First-principles data

With HSE06, we obtain for neutral H at an interstitial site (H_i) in Cs1 F6 Hg1 Rb1 (P3m1, trigonal) (27-atom host supercell, chemical potentials taken from the elemental phases) (remark: doubtful: it includes the strain energy of another functional's geometry) a formation enthalpy of -4.98 eV.